Calculated properties

| crystal | symmetry | case | functional | ionization energy [eV] |
|---|---|---|---|---|
| B4 magnesium selenide (10-10) surface | - | - | r²SCAN+rVV10 | 6.43 |
| HgBeTe2 | I-42d | (110) surface | r²SCAN+rVV10 | 5.35 |
| Li<sub>2</sub>HfN<sub>2</sub> (0001) surface | No. 164 | - | r2SCAN meta-GGA | 2.30 |
| K<sub>2</sub>PdSnSe<sub>4</sub> (100) surface | No. 140 | - | r2SCAN meta-GGA | 5.53 |
| PbCdBr<sub>4</sub> (100) surface | No. 19 | - | r²SCAN+rVV10 | 7.13 |
| NaYBr<sub>4</sub> (100) surface | No. 13 | - | r2SCAN meta-GGA | 7.73 |
| LaMg<sub>3</sub>Sb<sub>3</sub> (11-23) surface | No. 148 | - | r²SCAN+rVV10 | 4.28 |
| BiInSe<sub>2</sub> (001) surface | No. 11 | - | r²SCAN+rVV10 | 4.06 |
| PtGe<sub>2</sub>Te<sub>2</sub>I<sub>2</sub>Cl<sub>2</sub> (0001) surface | No. 164 | - | r²SCAN+rVV10 | 5.52 |
| NaYTe<sub>2</sub> (0001) surface | No. 166 | - | r²SCAN+rVV10 | 3.21 |
| CsGaSe<sub>2</sub> (20-1) surface | No. 12 | - | r²SCAN+rVV10 | 4.72 |
| Hf<sub>2</sub>N<sub>2</sub>Te (001) surface | No. 71 | - | r2SCAN meta-GGA | 5.66 |
| HgZnBeTe<sub>3</sub> (010) surface | No. 31 | - | r²SCAN+rVV10 | 5.08 |
| CsLi<sub>5</sub>Nb<sub>6</sub>O<sub>12</sub> (0001) surface | No. 147 | - | r2SCAN meta-GGA | 1.81 |
| Cu<sub>3</sub>Ta<sub>7</sub>O<sub>19</sub> (10-10) surface | No. 176 | - | r2SCAN meta-GGA | 5.71 |
| BaB2O4 | Pbcn | (001) surface | r²SCAN+rVV10 | 5.75 |